Computed values

DFT (r2SCAN) run on (YxSb1−x)2O3 (x = 0.9375) (space group No. 206), random-alloy phase finished: mean Y–O NN distance = 2.29 angstrom, mean Sb–O NN distance = 2.36 angstrom
DFT (r2SCAN) run on fcc iridium, dilute solid solution of nickel (remark: it replaces Ir) finished: E_sol relative to the pure solute element = 0.18 eV, solution energy E_sol at solute saturation = 0.23 eV, volume change ΔV = -2.7 Å³ per solute atom, solute magnetic moment = 0.6 μ_B
DFT (r2SCAN) run on hexagonal gallium nitride, complex of a magnesium dopant on a gallium site and a phosphorus dopant on a nitrogen site (Mg_Ga–P_N) (remark: Mg_Ga–P_N can rearrange into a lower defect) finished: binding energy of the complex for Mg_Ga[-] + P_N[+] -> (Mg_Ga–P_N)[0] (isolated defects minus complex) = 0.45 eV, binding energy of the complex for Mg_Ga[-] + P_N[0] -> (Mg_Ga–P_N)[-] (isolated defects minus complex) = -0.29 eV
hybrid DFT (HSE06) run on metacinnabar (mercury sulfide), interstitial mercury (Hg_i) (remark: further charges may be stable; From another starting structure this defect rearranged the whole cell, so a lower form exists, its energies are upper limits, and its levels may be wrong) finished: (2+/+) defect level above the top of the valence band = 0.38 eV, (2+/+) defect level below the bottom of the conduction band = 0.01 eV, (+/0) defect level above the top of the valence band = 0.39 eV, (+/0) defect level below the bottom of the conduction band = 0.00 eV
hybrid DFT (HSE06) run on Sr2GeO4 (space group P21/c), interstitial Sr (remark: further charges may be stable) finished: (2+/0) defect level above the top of the valence band = 4.04 eV, (2+/0) defect level below the bottom of the conduction band = 1.49 eV
hybrid DFT (HSE06) run on BiNiO3 (space group P21/m), (110) surface, ending in O over Bi2O, from the bulk band edges finished: electron affinity χ = 3.73 eV
r2SCAN with HSE06 band edges run on delafossite AgO2Sc, strontium dopant on a silver site (Sr_Ag) (remark: further charges may be stable) finished: number of unpaired electrons in the +1 charge state = 0.00, number of unpaired electrons in the 0 charge state = 1
DFT (r2SCAN) run on AuBa2CoN (space group No. 123), (001) facet, terminated by a half layer of CoAu over Ba2N finished: surface formation energy = 0.89 J/m²